Calculated properties

## thermal-mode ALD Ru on Ru(0001) (precursor: Ru(CH2C(CH3)C(CH3)CH2)(CO)3, co-reactant: CH3OH), doses: 10 Pa for 2 s then 100 Pa for 10 s, with 5 s purges, dmbd: 2,3-dimethylbutadiene
a mean-field microkinetic model on optB88-vdW//rev-vdW-DF2 (worse than guessing on published processes) results
remark: this model missed its lab check; the model has no sink for the precursor's carbon, so any that stays limits growth; no growth of Ru, with solid C favoured; that may be false, as this functional puts deposition too far uphill
net Ru GPC at 100 °C: 0.00 atoms/nm²
net Ru GPC at 200 °C: 0.00 atoms/nm²
net Ru GPC at 300 °C: 0.00 atoms/nm²